Computed values

NbO6Pb2Ta [P4/mmm, no. 123], at 8 GPa by r²SCAN-L -> atomic volume 13 Å³/atom
InSnV6 [Pm-3, no. 200] by SevenNet-l3i5 (machine-learned potential) -> softest optical mode frequency at q = 0 (negative if unstable) 93.61 1/cm
CoFe3MnNi [P4mm, no. 99], -0.8% biaxial strain in the (001) plane by PBEsol+SOC -> net magnetic moment μ 1.8 μ_B/atom
C20H10Cl8O4 [P-1] by SevenNet-l3i5+D3(BJ) (machine-learned potential) -> softest optical mode frequency at q = 0 (negative if unstable) 17.57 1/cm
C20H24N4O10 [P-1, no. 2] by GW (G0W0@r²SCAN) -> calculated energy gap 4.3 eV
Mg2SSeTe3Zn3 [C222_1, no. 20] by TASK -> calculated E_g (direct) 3.173 eV
GaAlPAs [Pmm2], at 6 GPa by PBEsol (remark: without LO-TO splitting) -> highest Γ-point phonon frequency 463 1/cm
LaNa3S3 [R-3, no. 148] by LDA (VWN) -> directional harmonic mean hole mass ⟨1/m_h*⟩⁻¹ 1.118 m_e
Mg2ScAs2 [P-3m1], -3% biaxial strain in the (10-10) plane, other dimensions held by r²SCAN+D3(BJ) -> average nearest-neighbor distance 2.580 Å, shortest Mg nearest-neighbour distance 2.524 Å, maximum distance from Mg to its first-shell neighbors 2.650 Å
Al2BaO6Zr [P2_1/c, no. 14], at 5 GPa by HSE06 -> calculated E_g (direct) 5.732 eV
NiSn [C2/m, no. 12] by MACE-MPA-0 (machine-learned potential) -> heat of formation -0.2 eV/atom [experimental value: NiSn (phase not stated): formation enthalpy = -62.7 kJ/mol, or -0.325 eV/atom (298 K)]
Ba3Ga3O14SbSi2 [P321, no. 150] by TM (remark: doubtful) -> directional harmonic mean hole mass ⟨1/m_h*⟩⁻¹ 8.879 m_e
CoNi2O6Ta [R3, no. 146] by PBEsol -> atomic volume 10 Å³/atom
V4Mo3Ir [P4/mmm] by r²SCAN (remark: doubtful: two programs disagree under PBEsol) -> n(589 nm) 3.450, extinction coefficient k at 589 nm 4.225, extinction coefficient k at 193 nm 2.850
BaHg2P2Sr [P-3m1, no. 164] by LDA -> calculated energy gap 0.0 eV
hexagonal OZr by RPA@r²SCAN -> heat of formation -2.9 eV/atom